DFT results

Compound  Symmetry  Method  Result  observed
tetragonal F₂MnO₂Ti  I4₁md, tetragonal  r2SCAN+U  volumetric mass density 4.13 g/cm^3  -
RbVWBr6  P21/m  r2SCAN+U+rVV10  volumetric mass density 4.71 g/cm^3; energy relative to competing phases 21 meV atom⁻¹  -
layered Li₂MnO₃  C2/m, monoclinic  DFT (r2SCAN)  volumetric mass density 3.95 g/cm^3; energy relative to competing phases -83 meV atom⁻¹; E_coh 4.74 eV/atom  density 3.9 g/cm³ (monoclinic)
hexagonal barium metaniobate (BaNb₂O₆)  P6₃/m, hexagonal  DFT (r2SCAN)  volumetric mass density 4.94 g/cm^3; energy relative to competing phases 9 meV atom⁻¹; E_coh 6.66 eV/atom  BaNb2O6 (orthorhombic): density 5.44 g/cm³ (298 K)